Relaxed structures from a DFT study of these cases:
- MoO2Cl2 adsorbed on a full inhibitor layer of (dimethylamino)trimethylsilane (bound by SiMe3(NMe2) → SiC3H9* + C2H6N*; 1.1 per nm²) on Mo(110), with half a layer of O in threefold hollows (2×1)
- the reaction MoO2Cl2 → MoO2Cl* + Cl* at a full inhibitor layer of (dimethylamino)trimethylsilane (bound by SiMe3(NMe2) → SiC3H9* + C2H6N*; 1.1 per nm²) on Mo(110), with half a layer of O in threefold hollows (2×1)
- MoO2Cl2 adsorbed on a full inhibitor layer of (dimethylamino)trimethylsilane (bound by SiMe3(NMe2) → SiC3H9* + C2H6N*; 1.1 per nm²), less one molecule per cell, on Mo(110), with half a layer of O in threefold hollows (2×1)
- the reaction MoO2Cl2 → MoO2Cl* + Cl* at a full inhibitor layer of (dimethylamino)trimethylsilane (bound by SiMe3(NMe2) → SiC3H9* + C2H6N*; 1.1 per nm²), less one molecule per cell, on Mo(110), with half a layer of O in threefold hollows (2×1)

They can include metastable forms and reference structures, such as a clean host or a free molecule. Learned potentials proposed many of the starting structures, and made any amorphous part.

A slab (C10Cl2H30Mo105N2O15Si2), relaxed in r2SCAN+rVV10 with the first 52 atoms held:
166
Lattice="13.7045 0 0 -5.4097 13.2607 0 0 0 25" pbc="T T F"
Mo 2.164 0.51 6
Mo 9.016 0.51 6
Mo -0.361 1.53 6
Mo 6.492 1.53 6
Mo 3.967 2.55 6
Mo 10.819 2.55 6
Mo 1.443 3.57 6
Mo 8.295 3.57 6
Mo -1.082 4.59 6
Mo 5.77 4.59 6
Mo 3.246 5.61 6
Mo 10.098 5.61 6
Mo 0.721 6.63 6
Mo 7.573 6.63 6
Mo -1.803 7.65 6
Mo 5.049 7.65 6
Mo 2.525 8.671 6
Mo 9.377 8.671 6
Mo 0 9.691 6
Mo 6.852 9.691 6
Mo -2.525 10.711 6
Mo 4.328 10.711 6
Mo 1.803 11.731 6
Mo 8.655 11.731 6
Mo -0.721 12.751 6
Mo 6.131 12.751 6
Mo 0 0 8.223
Mo 6.852 0 8.223
Mo 4.328 1.02 8.223
Mo 11.18 1.02 8.223
Mo 1.803 2.04 8.223
Mo 8.655 2.04 8.223
Mo -0.721 3.06 8.223
Mo 6.131 3.06 8.223
Mo 3.606 4.08 8.223
Mo 10.459 4.08 8.223
Mo 1.082 5.1 8.223
Mo 7.934 5.1 8.223
Mo -1.443 6.12 8.223
Mo 5.41 6.12 8.223
Mo 2.885 7.14 8.223
Mo 9.737 7.14 8.223
Mo 0.361 8.161 8.223
Mo 7.213 8.161 8.223
Mo -2.164 9.181 8.223
Mo 4.688 9.181 8.223
Mo 2.164 10.201 8.223
Mo 9.016 10.201 8.223
Mo -0.361 11.221 8.223
Mo 6.492 11.221 8.223
Mo -2.885 12.241 8.223
Mo 3.967 12.241 8.223
Mo 2.168 0.515 10.432
Mo -0.33 1.555 10.423
Mo 5.8 4.589 10.397
Mo 3.257 5.588 10.443
Mo 0.712 6.668 10.441
Mo -1.777 7.663 10.428
Mo 6.892 9.693 10.441
Mo 4.357 10.705 10.403
Mo 1.823 11.733 10.412
Mo -0.722 12.757 10.445
Mo 9.027 0.493 10.477
Mo 6.519 1.532 10.472
Mo 3.951 2.548 10.488
Mo 10.828 2.565 10.473
Mo 1.437 3.578 10.478
Mo 8.324 3.559 10.454
Mo -1.07 4.61 10.493
Mo 10.108 5.615 10.454
Mo 7.58 6.622 10.481
Mo 5.078 7.64 10.467
Mo 2.527 8.667 10.482
Mo 9.374 8.681 10.454
Mo 0.01 9.704 10.471
Mo -2.534 10.697 10.486
Mo 8.678 11.748 10.466
Mo 6.145 12.755 10.461
Mo 0.105 0.012 12.575
Mo 4.327 0.993 12.578
Mo 11.293 1.012 12.603
Mo 6.132 3.066 12.634
Mo 3.741 4.114 12.584
Mo 7.883 5.114 12.646
Mo 9.889 7.122 12.583
Mo 4.836 9.21 12.585
Mo 2.312 10.204 12.603
Mo -0.199 11.185 12.586
Mo -0.738 3.006 12.686
Mo 1.25 5.235 12.703
Mo -1.406 6.123 12.65
Mo 5.392 6.119 12.677
Mo 2.92 7.23 12.65
Mo -2.188 9.219 12.676
Mo 6.452 11.241 12.651
Mo 3.898 12.228 12.656
Mo -2.8 12.26 12.675
Mo 1.406 13.24 12.668
Mo 1.812 2.002 12.77
Mo 8.718 2.076 12.752
Mo 10.385 4.006 12.812
Mo 0.355 8.151 12.774
Mo 7.31 8.209 12.775
Mo 8.976 10.181 12.79
O 5.909 1.431 13.804
O -1.621 4.454 13.846
O 9.489 5.574 13.801
O 4.536 7.603 13.798
O -0.587 9.626 13.841
O 8.064 11.761 13.817
O 5.533 12.648 13.784
O 8.409 0.343 13.857
O 2.181 3.771 13.861
O 6.986 6.492 13.86
O -3.057 10.633 13.884
O 0.074 6.413 14.04
O 1.965 8.629 14.098
O 2.982 0.642 14.189
N 9.55 2.902 14.527
N 8.239 9.027 14.519
H 10.102 7.979 14.717
H 11.277 1.673 14.773
H 7.823 4.094 14.967
H 6.463 10.111 15.013
Cl 0.119 2.325 15.113
Mo 0.519 4.72 15.148
C 9.23 8.299 15.314
C 10.46 2.116 15.356
C 8.591 3.502 15.47
C 7.288 9.582 15.497
H 1.938 11.408 15.536
H 3.632 10.899 15.586
H -0.931 11.55 15.575
H 0.208 12.921 15.601
H 9.926 1.295 15.847
H 8.792 7.405 15.766
Si 2.12 8.918 15.795
Si 3.281 0.446 15.855
H -4.077 12.198 15.93
H 4.63 2.484 16.044
H 8.084 2.706 16.027
C 2.635 10.701 15.991
C -0.709 12.518 16.036
H 10.949 2.756 16.099
O 1.807 5.126 16.135
H 6.861 8.767 16.093
H 9.648 8.948 16.093
H 9.117 4.16 16.17
H 3.364 6.8 16.222
H -0.288 9.284 16.218
H 7.795 10.289 16.163
H 4.442 8.2 16.257
H 2.94 2.854 16.396
C 3.727 2.112 16.536
H 0.14 7.595 16.507
C 3.447 7.844 16.522
Cl -1.212 5.283 16.647
C 0.485 8.624 16.61
C -3.644 12.935 16.614
H 0.99 0.395 16.87
H 2.672 10.926 17.063
H -0.518 12.335 17.098
H -3.358 12.409 17.529
H 3.934 2.043 17.608
H 3.342 7.881 17.611
H 0.598 8.821 17.681

A slab (C10Cl2H30Mo105N2O15Si2), relaxed in r2SCAN+rVV10 with the first 52 atoms held:
166
Lattice="13.7045 0 0 -5.4097 13.2607 0 0 0 25" pbc="T T F"
Mo 2.164 0.51 6
Mo 9.016 0.51 6
Mo -0.361 1.53 6
Mo 6.492 1.53 6
Mo 3.967 2.55 6
Mo 10.819 2.55 6
Mo 1.443 3.57 6
Mo 8.295 3.57 6
Mo -1.082 4.59 6
Mo 5.77 4.59 6
Mo 3.246 5.61 6
Mo 10.098 5.61 6
Mo 0.721 6.63 6
Mo 7.573 6.63 6
Mo -1.803 7.65 6
Mo 5.049 7.65 6
Mo 2.525 8.671 6
Mo 9.377 8.671 6
Mo 0 9.691 6
Mo 6.852 9.691 6
Mo -2.525 10.711 6
Mo 4.328 10.711 6
Mo 1.803 11.731 6
Mo 8.655 11.731 6
Mo -0.721 12.751 6
Mo 6.131 12.751 6
Mo 0 0 8.223
Mo 6.852 0 8.223
Mo 4.328 1.02 8.223
Mo 11.18 1.02 8.223
Mo 1.803 2.04 8.223
Mo 8.655 2.04 8.223
Mo -0.721 3.06 8.223
Mo 6.131 3.06 8.223
Mo 3.606 4.08 8.223
Mo 10.459 4.08 8.223
Mo 1.082 5.1 8.223
Mo 7.934 5.1 8.223
Mo -1.443 6.12 8.223
Mo 5.41 6.12 8.223
Mo 2.885 7.14 8.223
Mo 9.737 7.14 8.223
Mo 0.361 8.161 8.223
Mo 7.213 8.161 8.223
Mo -2.164 9.181 8.223
Mo 4.688 9.181 8.223
Mo 2.164 10.201 8.223
Mo 9.016 10.201 8.223
Mo -0.361 11.221 8.223
Mo 6.492 11.221 8.223
Mo -2.885 12.241 8.223
Mo 3.967 12.241 8.223
Mo 2.189 0.513 10.428
Mo -0.336 1.551 10.409
Mo 5.797 4.593 10.405
Mo 3.276 5.603 10.433
Mo 0.748 6.637 10.42
Mo -1.782 7.665 10.407
Mo 9.365 8.69 10.444
Mo 6.88 9.688 10.449
Mo 4.344 10.691 10.432
Mo -0.697 12.748 10.439
Mo 9.018 0.495 10.49
Mo 6.52 1.541 10.463
Mo 3.978 2.545 10.481
Mo 10.816 2.56 10.452
Mo 1.466 3.568 10.479
Mo 8.333 3.557 10.453
Mo -1.083 4.603 10.466
Mo 10.11 5.627 10.453
Mo 7.571 6.62 10.484
Mo 5.079 7.647 10.488
Mo 2.535 8.663 10.505
Mo 0.04 9.691 10.511
Mo -2.527 10.717 10.484
Mo 1.813 11.717 10.462
Mo 8.67 11.753 10.461
Mo 6.143 12.754 10.455
Mo 0.168 0.043 12.605
Mo 11.336 1.049 12.594
Mo -0.733 3.092 12.648
Mo 6.24 3.063 12.601
Mo 3.799 4.069 12.611
Mo 1.221 5.129 12.603
Mo -1.297 6.134 12.615
Mo 9.875 7.136 12.563
Mo 4.784 9.201 12.636
Mo 6.497 11.251 12.637
Mo 4.001 12.279 12.602
Mo 6.831 0.01 12.715
Mo 4.322 1.041 12.654
Mo 1.775 2.03 12.702
Mo 7.881 5.129 12.658
Mo 5.353 6.099 12.686
Mo 2.838 7.173 12.664
Mo 0.307 8.149 12.671
Mo -2.198 9.184 12.656
Mo -0.303 11.253 12.665
Mo -2.748 12.228 12.659
Mo 8.814 2.045 12.795
Mo 10.401 4.059 12.765
Mo 7.315 8.196 12.781
Mo 8.959 10.161 12.788
Mo 2.347 10.272 12.789
O 5.917 1.465 13.829
O 0.897 3.524 13.786
O -1.605 4.545 13.806
O 9.499 5.597 13.803
O 4.476 7.543 13.81
O -0.612 9.569 13.817
O -3.061 10.631 13.845
O 8.1 11.774 13.808
O 5.582 12.662 13.77
O 6.96 6.484 13.872
O 1.235 11.575 14.012
O 8.406 0.333 14.055
O 3.334 2.444 14.078
O 1.762 8.293 14.17
N 9.759 2.913 14.51
N 8.23 9.033 14.53
H 11.663 1.917 14.635
H 10.078 7.982 14.74
H 7.943 3.898 15.045
H 6.502 10.202 14.998
Cl 3.687 10.353 15.065
C 10.843 2.298 15.277
C 9.215 8.317 15.338
H 0.215 5.783 15.412
C 8.816 3.439 15.513
C 7.267 9.6 15.488
H -0.883 7.167 15.553
Mo 2.382 12.453 15.566
H -1.343 13.174 15.707
Si 3.404 2.308 15.783
H 8.77 7.432 15.804
Si 1.478 7.932 15.812
H 2.306 0.094 15.857
H 10.482 1.462 15.879
H 11.324 3.047 15.917
H 5.162 4.048 15.866
H 3.291 6.251 15.938
C 0.05 6.733 15.928
H 6.761 8.792 16.029
H 5.853 2.432 16.105
H 9.307 4.198 16.131
H 9.629 8.98 16.106
H 0.381 10.128 16.12
C 3.272 0.497 16.176
H 8.472 2.621 16.156
H 7.784 10.247 16.205
H 1.013 2.806 16.267
C 5.004 3.074 16.34
H 1.973 4.283 16.252
O 1.059 12.963 16.433
C 1.979 3.231 16.541
C 3.001 7.132 16.517
H 3.856 7.809 16.527
C 0.98 9.467 16.75
H -0.108 6.495 16.986
Cl 4.075 12.904 17.104
H 1.836 10.015 17.151
H 3.357 0.342 17.256
H 4.981 3.235 17.422
H 2.798 6.811 17.543
H 2.082 3.182 17.63
H 0.357 9.18 17.602

A slab (C10Cl2H30Mo105N2O15Si2), relaxed in r2SCAN+rVV10 with the first 52 atoms held:
166
Lattice="13.7045 0 0 -5.4097 13.2607 0 0 0 25" pbc="T T F"
Mo 2.164 0.51 6
Mo 9.016 0.51 6
Mo -0.361 1.53 6
Mo 6.492 1.53 6
Mo 3.967 2.55 6
Mo 10.819 2.55 6
Mo 1.443 3.57 6
Mo 8.295 3.57 6
Mo -1.082 4.59 6
Mo 5.77 4.59 6
Mo 3.246 5.61 6
Mo 10.098 5.61 6
Mo 0.721 6.63 6
Mo 7.573 6.63 6
Mo -1.803 7.65 6
Mo 5.049 7.65 6
Mo 2.525 8.671 6
Mo 9.377 8.671 6
Mo 0 9.691 6
Mo 6.852 9.691 6
Mo -2.525 10.711 6
Mo 4.328 10.711 6
Mo 1.803 11.731 6
Mo 8.655 11.731 6
Mo -0.721 12.751 6
Mo 6.131 12.751 6
Mo 0 0 8.223
Mo 6.852 0 8.223
Mo 4.328 1.02 8.223
Mo 11.18 1.02 8.223
Mo 1.803 2.04 8.223
Mo 8.655 2.04 8.223
Mo -0.721 3.06 8.223
Mo 6.131 3.06 8.223
Mo 3.606 4.08 8.223
Mo 10.459 4.08 8.223
Mo 1.082 5.1 8.223
Mo 7.934 5.1 8.223
Mo -1.443 6.12 8.223
Mo 5.41 6.12 8.223
Mo 2.885 7.14 8.223
Mo 9.737 7.14 8.223
Mo 0.361 8.161 8.223
Mo 7.213 8.161 8.223
Mo -2.164 9.181 8.223
Mo 4.688 9.181 8.223
Mo 2.164 10.201 8.223
Mo 9.016 10.201 8.223
Mo -0.361 11.221 8.223
Mo 6.492 11.221 8.223
Mo -2.885 12.241 8.223
Mo 3.967 12.241 8.223
Mo 2.155 0.519 10.441
Mo -0.325 1.546 10.428
Mo 5.807 4.595 10.388
Mo 3.241 5.592 10.449
Mo 0.721 6.643 10.447
Mo -1.784 7.669 10.431
Mo 9.376 8.672 10.446
Mo 6.886 9.691 10.435
Mo 4.352 10.696 10.398
Mo 1.824 11.733 10.408
Mo 8.671 11.724 10.441
Mo -0.722 12.764 10.437
Mo 9.034 0.488 10.461
Mo 6.528 1.534 10.463
Mo 3.959 2.553 10.467
Mo 10.832 2.566 10.499
Mo 1.421 3.573 10.506
Mo 8.336 3.565 10.463
Mo -1.088 4.606 10.496
Mo 10.097 5.601 10.462
Mo 7.579 6.623 10.482
Mo 5.071 7.637 10.467
Mo 2.521 8.656 10.479
Mo 0.012 9.708 10.465
Mo -2.538 10.699 10.483
Mo 6.15 12.75 10.471
Mo 3.708 4.126 12.548
Mo -1.431 6.237 12.499
Mo 0.087 0.002 12.599
Mo 4.336 0.998 12.556
Mo 11.254 0.962 12.605
Mo 6.13 3.08 12.618
Mo 7.88 5.117 12.649
Mo 9.87 7.127 12.595
Mo 2.91 7.189 12.631
Mo 4.823 9.207 12.581
Mo 2.307 10.196 12.605
Mo -0.198 11.199 12.578
Mo 6.441 11.241 12.643
Mo 8.719 2.087 12.749
Mo -0.79 3.061 12.75
Mo 5.396 6.134 12.665
Mo 0.353 8.191 12.742
Mo -2.209 9.257 12.674
Mo 3.878 12.21 12.655
Mo -2.801 12.272 12.667
Mo 1.4 13.243 12.659
Mo 1.848 2.027 12.772
Mo 1.139 5.129 12.837
Mo 7.3 8.216 12.76
Mo 8.96 10.213 12.782
Mo 10.383 3.961 12.978
O 8.39 0.332 13.842
O 5.909 1.454 13.786
O 9.474 5.593 13.83
O 4.511 7.603 13.797
O -0.598 9.647 13.827
O 8.024 11.721 13.834
O 5.502 12.631 13.801
O 2.269 3.755 13.856
O 6.977 6.514 13.856
O -3.074 10.655 13.889
O 0.035 6.514 13.992
O 1.952 8.604 14.07
O 3.035 0.601 14.169
O 11.827 3.708 14.409
N 8.234 9.031 14.496
Cl 0.189 1.547 14.58
N 9.279 2.904 14.611
H 10.116 8.017 14.664
H 7.583 4.191 14.883
H 10.883 1.556 15.02
Mo -0.456 4.837 15.015
H 6.485 10.141 15.015
C 9.242 8.314 15.271
C 10.057 2.059 15.525
C 8.296 3.59 15.457
C 7.278 9.557 15.484
H -0.776 11.671 15.56
H 8.83 7.405 15.72
H 4.343 9.757 15.696
H 0.331 13.063 15.655
Si 3.342 0.482 15.843
H 2.304 6.08 15.794
Si 2.158 8.579 15.777
H 3.01 10.915 15.83
H 9.409 1.285 15.947
H 4.492 2.656 15.946
H 7.71 2.85 16.014
H 6.815 8.724 16.025
H 9.664 8.961 16.048
H -3.953 12.15 15.98
Cl -2.012 6.236 16.117
H 3.881 6.82 16.066
C -0.589 12.631 16.052
O 0.533 4.196 16.213
H 8.802 4.263 16.159
C 3.372 9.937 16.162
H 7.794 10.211 16.197
H 10.49 2.664 16.327
H 2.767 2.845 16.301
C 2.816 6.914 16.282
H -0.243 8.218 16.301
H 0.179 9.931 16.362
C 3.638 2.205 16.46
C 0.534 8.927 16.59
C -3.527 12.906 16.645
H 1.091 0.341 16.926
H -0.436 12.422 17.116
H 3.529 9.994 17.244
H 2.664 6.783 17.358
H 3.858 2.191 17.532
H -3.19 12.397 17.552
H 0.669 8.85 17.674

A slab (C5Cl2H15Mo105NO15Si), relaxed in r2SCAN+rVV10 with the first 52 atoms held:
144
Lattice="13.7045 0 0 -5.4097 13.2607 0 0 0 25" pbc="T T F"
Mo 2.164 0.51 6
Mo 9.016 0.51 6
Mo -0.361 1.53 6
Mo 6.492 1.53 6
Mo 3.967 2.55 6
Mo 10.819 2.55 6
Mo 1.443 3.57 6
Mo 8.295 3.57 6
Mo -1.082 4.59 6
Mo 5.77 4.59 6
Mo 3.246 5.61 6
Mo 10.098 5.61 6
Mo 0.721 6.63 6
Mo 7.573 6.63 6
Mo -1.803 7.65 6
Mo 5.049 7.65 6
Mo 2.525 8.671 6
Mo 9.377 8.671 6
Mo 0 9.691 6
Mo 6.852 9.691 6
Mo -2.525 10.711 6
Mo 4.328 10.711 6
Mo 1.803 11.731 6
Mo 8.655 11.731 6
Mo -0.721 12.751 6
Mo 6.131 12.751 6
Mo 0 0 8.223
Mo 6.852 0 8.223
Mo 4.328 1.02 8.223
Mo 11.18 1.02 8.223
Mo 1.803 2.04 8.223
Mo 8.655 2.04 8.223
Mo -0.721 3.06 8.223
Mo 6.131 3.06 8.223
Mo 3.606 4.08 8.223
Mo 10.459 4.08 8.223
Mo 1.082 5.1 8.223
Mo 7.934 5.1 8.223
Mo -1.443 6.12 8.223
Mo 5.41 6.12 8.223
Mo 2.885 7.14 8.223
Mo 9.737 7.14 8.223
Mo 0.361 8.161 8.223
Mo 7.213 8.161 8.223
Mo -2.164 9.181 8.223
Mo 4.688 9.181 8.223
Mo 2.164 10.201 8.223
Mo 9.016 10.201 8.223
Mo -0.361 11.221 8.223
Mo 6.492 11.221 8.223
Mo -2.885 12.241 8.223
Mo 3.967 12.241 8.223
Mo 2.185 0.511 10.433
Mo -0.338 1.546 10.424
Mo 8.32 3.576 10.425
Mo 5.789 4.586 10.431
Mo 3.273 5.611 10.424
Mo 0.752 6.638 10.434
Mo -1.775 7.657 10.42
Mo 6.891 9.689 10.449
Mo 4.36 10.704 10.414
Mo 1.821 11.731 10.427
Mo -0.705 12.751 10.425
Mo 9.036 0.494 10.481
Mo 6.5 1.526 10.48
Mo 3.98 2.547 10.484
Mo 10.838 2.547 10.451
Mo 1.456 3.571 10.48
Mo -1.067 4.596 10.481
Mo 10.112 5.62 10.46
Mo 7.582 6.619 10.499
Mo 5.082 7.646 10.487
Mo 2.536 8.673 10.489
Mo 9.373 8.678 10.463
Mo 0.016 9.687 10.479
Mo -2.529 10.709 10.484
Mo 8.669 11.749 10.47
Mo 6.149 12.75 10.474
Mo 0.114 0.041 12.623
Mo 8.72 2.093 12.61
Mo 6.269 3.055 12.643
Mo 3.731 4.121 12.631
Mo 1.254 5.147 12.65
Mo -1.294 6.138 12.631
Mo 9.909 7.107 12.588
Mo 4.812 9.211 12.615
Mo 2.332 10.233 12.618
Mo -0.244 11.256 12.622
Mo -2.745 12.24 12.633
Mo 4.291 1.019 12.69
Mo 11.369 1.089 12.685
Mo 1.789 2.046 12.692
Mo -0.683 3.09 12.673
Mo 10.465 4.079 12.709
Mo 7.898 5.116 12.682
Mo 5.383 6.121 12.698
Mo 2.864 7.16 12.68
Mo 0.343 8.163 12.699
Mo -2.187 9.184 12.667
Mo 6.45 11.288 12.665
Mo 3.92 12.254 12.67
Mo 1.376 13.252 12.696
Mo 7.312 8.207 12.787
Mo 8.955 10.179 12.787
O 5.924 1.445 13.828
O 3.446 2.504 13.802
O 0.943 3.522 13.821
O -1.576 4.542 13.813
O 9.52 5.503 13.82
O 4.501 7.584 13.815
O -0.549 9.63 13.787
O -3.042 10.635 13.823
O 8.081 11.765 13.824
O 5.523 12.664 13.835
O 8.412 0.41 13.899
O 6.997 6.49 13.876
O 10.202 2.309 14.005
O 1.929 8.627 14.055
N 8.246 9.031 14.522
H 10.107 7.988 14.701
H 6.467 10.107 15.019
C 9.24 8.302 15.31
Mo 8.901 1.633 15.461
C 7.302 9.594 15.502
H 2.592 6.199 15.844
H 8.805 7.405 15.761
Si 2.02 8.612 15.781
H 3.891 10.236 15.766
O 7.845 2.825 15.929
H 0.839 6.432 15.929
H 4.482 8.582 16.049
H 6.889 8.787 16.116
H 9.659 8.95 16.087
H 7.81 10.317 16.147
H 0.768 10.719 16.097
C 1.802 6.83 16.262
H -0.317 9.334 16.283
C 3.68 9.285 16.268
C 0.691 9.698 16.48
Cl 2.798 13.041 16.676
Cl 10.754 1.874 16.798
H 3.679 9.495 17.342
H 1.84 6.726 17.35
H 0.838 9.75 17.564

A slab (C5Cl2H15Mo105NO15Si), relaxed in r2SCAN+rVV10 with the first 52 atoms held:
144
Lattice="13.7045 0 0 -5.4097 13.2607 0 0 0 25" pbc="T T F"
Mo 2.164 0.51 6
Mo 9.016 0.51 6
Mo -0.361 1.53 6
Mo 6.492 1.53 6
Mo 3.967 2.55 6
Mo 10.819 2.55 6
Mo 1.443 3.57 6
Mo 8.295 3.57 6
Mo -1.082 4.59 6
Mo 5.77 4.59 6
Mo 3.246 5.61 6
Mo 10.098 5.61 6
Mo 0.721 6.63 6
Mo 7.573 6.63 6
Mo -1.803 7.65 6
Mo 5.049 7.65 6
Mo 2.525 8.671 6
Mo 9.377 8.671 6
Mo 0 9.691 6
Mo 6.852 9.691 6
Mo -2.525 10.711 6
Mo 4.328 10.711 6
Mo 1.803 11.731 6
Mo 8.655 11.731 6
Mo -0.721 12.751 6
Mo 6.131 12.751 6
Mo 0 0 8.223
Mo 6.852 0 8.223
Mo 4.328 1.02 8.223
Mo 11.18 1.02 8.223
Mo 1.803 2.04 8.223
Mo 8.655 2.04 8.223
Mo -0.721 3.06 8.223
Mo 6.131 3.06 8.223
Mo 3.606 4.08 8.223
Mo 10.459 4.08 8.223
Mo 1.082 5.1 8.223
Mo 7.934 5.1 8.223
Mo -1.443 6.12 8.223
Mo 5.41 6.12 8.223
Mo 2.885 7.14 8.223
Mo 9.737 7.14 8.223
Mo 0.361 8.161 8.223
Mo 7.213 8.161 8.223
Mo -2.164 9.181 8.223
Mo 4.688 9.181 8.223
Mo 2.164 10.201 8.223
Mo 9.016 10.201 8.223
Mo -0.361 11.221 8.223
Mo 6.492 11.221 8.223
Mo -2.885 12.241 8.223
Mo 3.967 12.241 8.223
Mo 2.192 0.51 10.423
Mo -0.331 1.536 10.405
Mo 10.832 2.543 10.426
Mo 8.318 3.56 10.423
Mo 5.788 4.594 10.417
Mo 3.269 5.606 10.431
Mo 0.748 6.637 10.424
Mo -1.787 7.645 10.445
Mo 4.351 10.712 10.409
Mo 1.821 11.731 10.434
Mo -0.704 12.757 10.428
Mo 9.022 0.505 10.481
Mo 6.506 1.529 10.485
Mo 3.977 2.55 10.48
Mo 1.456 3.571 10.479
Mo -1.07 4.583 10.472
Mo 10.121 5.611 10.509
Mo 7.593 6.611 10.49
Mo 5.086 7.647 10.488
Mo 2.534 8.668 10.485
Mo 9.371 8.673 10.48
Mo 0.014 9.688 10.475
Mo 6.889 9.689 10.454
Mo -2.533 10.71 10.487
Mo 8.672 11.74 10.473
Mo 6.138 12.75 10.469
Mo 0.145 0.039 12.593
Mo 11.312 1.034 12.609
Mo 6.242 3.095 12.624
Mo 3.759 4.108 12.626
Mo 1.183 5.161 12.647
Mo 4.783 9.213 12.609
Mo 2.334 10.231 12.611
Mo -0.235 11.272 12.62
Mo -2.763 12.254 12.633
Mo 6.791 0.009 12.701
Mo 4.284 1.033 12.69
Mo 8.763 2.038 12.653
Mo 1.771 2.062 12.685
Mo -0.736 3.057 12.651
Mo 10.433 3.976 12.663
Mo 7.862 5.086 12.674
Mo 5.384 6.134 12.696
Mo -1.254 6.226 12.681
Mo 2.861 7.154 12.672
Mo 9.858 7.187 12.69
Mo 0.352 8.194 12.684
Mo -2.197 9.233 12.674
Mo 6.45 11.271 12.654
Mo 3.901 12.239 12.683
Mo 7.338 8.192 12.778
Mo 8.924 10.197 12.821
O 8.447 0.416 13.828
O 5.939 1.487 13.811
O 3.421 2.504 13.806
O 0.901 3.527 13.795
O -1.638 4.469 13.793
O 4.502 7.61 13.815
O -0.554 9.657 13.785
O -3.067 10.672 13.848
O 8.062 11.808 13.819
O 5.545 12.706 13.792
O 9.484 5.451 13.858
O 6.995 6.471 13.883
O 1.901 8.576 14.061
O -2.326 6.906 14.299
N 8.016 9.189 14.552
H 6.14 10.212 14.781
H 9.86 8.255 15.025
Cl 10.065 3.076 15.357
C 6.956 9.779 15.378
Mo 10.787 5.416 15.464
C 8.959 8.619 15.514
H 1.866 6.001 15.82
Si 1.951 8.476 15.782
H 3.548 6.569 15.907
H 4.148 9.601 15.905
H 6.507 8.999 16.003
H 7.353 10.578 16.012
H 2.834 10.787 15.955
H 8.492 7.799 16.062
H -0.48 8.095 16.071
C 2.527 6.769 16.232
H 9.279 9.388 16.227
H -0.085 9.802 16.305
C 3.15 9.798 16.3
C 0.263 8.784 16.48
Cl -0.931 5.143 16.62
O 9.852 6.04 16.686
H 2.487 6.659 17.32
H 3.226 9.841 17.391
H 0.309 8.61 17.559
